First-principles data

formula, symmetry, system, theory, remark, result, experiment
NdSr2N2Cl, P-3m1, -, G₀W₀@r2SCAN, 4f levels left out, theoretical E_g (G0W0) 2.23 eV, -
ordered Ga0.5Al0.5BO3, Cc, -, HSE06, -, theoretical bandgap 6.17 eV, -
Ag2Lu5Sb, I4/mcm, "neutral Sb vacancy, μ_Sb at the Sb-rich limit", r2SCAN+rVV10, -, E_form 4.30 eV, -
ordered CdTe0.5S0.5, P3m1, -, r2SCAN+rVV10, -, formation energy -0.60 eV/atom, -
ordered Ga0.8Al0.2N, P-4m2, start: r²SCAN, G₀W₀@r2SCAN, -, "smallest direct quasiparticle gap from G0W0 on top of r2SCAN 3.64 eV; E_g,dir − E_g (G0W0 on r2SCAN) 0.00 eV", "Ga0.8Al0.2N (alloy, P63mc): optical gap 3.88 eV (film, n-type, on sapphire, from transmission cut-off near 320 nm, nominal composition, optical transmission)"
Cd3GeTe4, P-43m, -, r2SCAN, -, bulk modulus B 38 GPa, -
sodium tetratitanate, C2/m, -, r2SCAN, -, theoretical direct gap E_g^dir 3.41 eV, -
TaMnLa2O6(101) slab, P21/c, -, r2SCAN, -, surface energy σ 0.84 J/m^2, -
Hf3Sr2O8, C2/m, -, r2SCAN, -, net magnetic moment μ 0.00 μ_B/atom, -
CoAc2Ge, R3m, -, r2SCAN+rVV10, -, density 7.88 g/cm³; ΔE vs. competing phases 177 meV atom⁻¹; E_coh 4.52 eV/atom; total DOS at the Fermi energy 0.69 per eV per atom, -
AlHf3B4, P-6m2, -, r2SCAN, -, shear elastic modulus 159 GPa; elastic modulus (E) 373 GPa, -
Ga2CuSr2P3, P-6m2, -, r2SCAN, -, shear elastic modulus 51 GPa; elastic modulus (E) 122 GPa, -
CuLu2O4, I4/mmm, -, r2SCAN+U, -, theoretical bandgap 1.10 eV, -
RbTl3V2O7, P-3m1, -, r2SCAN, -, formation energy -2.04 eV/atom, -
IrRhP(112) slab, P42/mmc, -, r2SCAN, -, work function φ 4.97 eV, -
bcc cesium, -, -, r2SCAN+rVV10, -, density 1.88 g/cm³; E_coh 0.78 eV/atom; total DOS at the Fermi energy 1.203 per eV per atom, "density 1.873 g/cm³ (bcc, 293 K), cohesive energy 78 kJ/mol (sublimation energy)"